crystal & symmetry & theory & DD-r2SCANH minimum direct gap minus fundamental gap [eV] \\
\hline
Ga$_5$Al$_3$GeO$_{14}$ & C2/m, #12 & DD-r²SCANH with spin-orbit coupling & 0.06 \\